DFT results

1. ScSbS3 (space group #148): r2SCAN+rVV10 D_calc 3.75 g/cm³, energy relative to competing phases 94 meV/atom, atomisation energy per atom 4.42 eV atom⁻¹
2. FeBSe3 (space group #51), spin-unpolarized: r2SCAN+rVV10 D_calc 6.14 g/cm³, atomisation energy per atom 3.88 eV atom⁻¹, DOS at E_F 0.631 per eV per atom
3. NiMoO3 (space group #2): r2SCAN+U D_calc 6.25 g/cm³, energy relative to competing phases 86 meV/atom
4. SrCu4O3 (space group #82): r2SCAN D_calc 5.35 g/cm³, energy relative to competing phases 93 meV/atom, atomisation energy per atom 4.31 eV atom⁻¹
5. tungsten dioxide (WO2) (space group #62): r2SCAN+U D_calc 9.07 g/cm³ [experiment: WO2 (MoO2 type, monoclinic, P21/c): density = 10.82 g/cm³ (X-ray)]
6. Ca3YW6Si8 (space group #1): r2SCAN D_calc 8.52 g/cm³, energy relative to competing phases 47 meV/atom, atomisation energy per atom 5.68 eV atom⁻¹, DOS at E_F 0.30 per eV per atom
7. MnPoO3 (space group #62): r2SCAN+U D_calc 7.93 g/cm³, energy relative to competing phases 36 meV/atom
8. HfMoO5 (space group P-1): r2SCAN+rVV10 D_calc 7.01 g/cm³, energy relative to competing phases 32 meV/atom, atomisation energy per atom 6.67 eV atom⁻¹